DFT results

We ran BEEF-vdW on Na5LiCl3Br3 [P1] (remark: doubtful: it includes the strain energy of another functional's geometry) and found that its ΔE$_f$ is -1.81 eV atom⁻¹.